Simulation summary

| formula | symmetry | system | method | result |
|---|---|---|---|---|
| BaAgSeF | P4/nmm, tetragonal | temperature: 300, bands: hse06, carriers: electrons, doping: 19 | AMSET (r2SCAN's bands fitted to HSE06's, without spin-orbit coupling) | Seebeck coefficient calculated with AMSET at 300 K and an electron concentration of 10¹⁹ cm⁻³ -159 uV/K; n-type PF_max at 300 K calculated with AMSET 4.0 μW/(cm K²); (S²σ)_max along the best-performing axis (n-type, T = 300 K, AMSET) 4.4 μW/(cm K²); thermoelectric power factor (PF) anisotropy ratio, best/worst axis, with electron doping optimised for the best axis (AMSET, T = 300 K) 1.4; peak n-type ZT at 300 K with an assumed lattice thermal conductivity 0.10 |
| MgSnSb2 | I-42d | - | AMSET without the carriers' screening of phonons (r2SCAN's bands fitted to HSE06's, with spin-orbit coupling) | Seebeck coefficient calculated with AMSET at 300 K and an electron concentration of 10¹⁹ cm⁻³ -113 uV/K; polar optical phonon scattering rate of electrons in the pure crystal at 300 K 4.7 per ps; polar optical phonon (POP) fraction of intrinsic electron scattering at 300 K 93 %; electrical conductivity at an electron concentration of 10¹⁹ cm⁻³ and 300 K (AMSET) 1003 S/cm |
| K3Cd2SbO6 | C2/m, monoclinic | temperature: 300, bands: hse06, carriers: electrons, doping: 19 | AMSET (r2SCAN's bands fitted to HSE06's, with spin-orbit coupling) | Seebeck coefficient calculated with AMSET at 300 K and an electron concentration of 10¹⁹ cm⁻³ -149 uV/K; n-type PF_max at 300 K calculated with AMSET 3.3 μW/(cm K²); (S²σ)_max along the best-performing axis (n-type, T = 300 K, AMSET) 3.6 μW/(cm K²); thermoelectric power factor (PF) anisotropy ratio, best/worst axis, with electron doping optimised for the best axis (AMSET, T = 300 K) 1.4; peak n-type ZT at 300 K with an assumed lattice thermal conductivity 0.09 |
| BaCaSn | Pnma, orthorhombic | temperature: 300, bands: hse06, carriers: electrons, doping: 19 | AMSET without the carriers' screening of phonons (r2SCAN's bands fitted to HSE06's, with spin-orbit coupling) | Seebeck coefficient calculated with AMSET at 300 K and an electron concentration of 10¹⁹ cm⁻³ -188 uV/K; n-type PF_max at 300 K calculated with AMSET 5.4 μW/(cm K²); (S²σ)_max along the best-performing axis (n-type, T = 300 K, AMSET) 11.2 μW/(cm K²); thermoelectric power factor (PF) anisotropy ratio, best/worst axis, with electron doping optimised for the best axis (AMSET, T = 300 K) 5.1; peak n-type ZT at 300 K with an assumed lattice thermal conductivity 0.14 |